## cubic CaHF (calcium hydride fluoride) (F-43m)
r²SCAN+rVV10 results
remark: doubtful: it includes the strain energy of another functional's geometry
energy relative to the composition-weighted average of CaF2 and CaH2 in their Fm-3m forms: 11.11 meV per atom